DFT results

Calculations on Fe1 Mn2 Sn3 (space group Cmmm) with PBEsol+DMFT at 600 K with a fixed double counting, paramagnetic yield a DMFT bandgap Eg in the PM phase of 0.0 eV, a largest equal-time local moment along one axis in DMFT of 3.19 μB and a largest screened local moment along one axis from paramagnetic DMFT of 2.88 μB.
Calculations on B2 Mn1 Mo2(210) surface (space group P4/mbm) with r2SCAN meta-GGA yield a γ_surf of 3.23 J m-2.
Calculations on Hf3 Ni2 Zr2(100) surface (space group Cmmm) (no spin) with r2SCAN meta-GGA yield a γ_surf of 1.82 J m-2.
With r2SCAN meta-GGA, we obtain for Fe5 Mn24 (space group Fmm2) a crystal density of 6.69 g/cm3, an energy above the convex hull of competing phases of 120 meV atom⁻¹, a cohesive energy Ec of 3.36 eV per atom and a N(EF) of 0.82 per eV per atom.
Calculations on Cs2 O3 Pb2 (space group I213) with HSE06 hybrid DFT yield a calculated electronic band gap of 2.46 eV.
With r2SCAN meta-GGA, we obtain for B2 Ni1 Ta1 (space group Pnma) a heat of formation of -0.67 eV per atom.
With vdW-DF-cx, we obtain for ordered AlSb0.5As0.5 (space group I-42d) a volume per atom of 25.9 Å^3/atom.
Calculations on O6 Sn1 V2(10-11) surface (space group P-31m) with r2SCAN meta-GGA yield a WF of 5.26 eV.
With r2SCAN meta-GGA, we obtain for Fe3Co3Ga2 (space group Pmmm) a crystal density of 8.55 g/cm3, an energy above the convex hull of competing phases of 61 meV atom⁻¹, a cohesive energy Ec of 4.39 eV per atom and a N(EF) of 0.36 per eV per atom.
With r2SCAN meta-GGA, we obtain for Mg1 O9 Sr3 Ta2(10-10) surface (space group P-3m1) a γ_surf of 1.29 J m-2.
Calculations on MnGaAl3 (space group Imma) with r2SCAN meta-GGA yield a crystal density of 4.33 g/cm3, an energy above the convex hull of competing phases of 99 meV atom⁻¹, a cohesive energy Ec of 3.45 eV per atom and a N(EF) of 0.30 per eV per atom.
With r2SCAN meta-GGA, we obtain for Ga5 Hf1 Mn2(116) surface (space group I4/mmm) a γ_surf of 1.23 J m-2.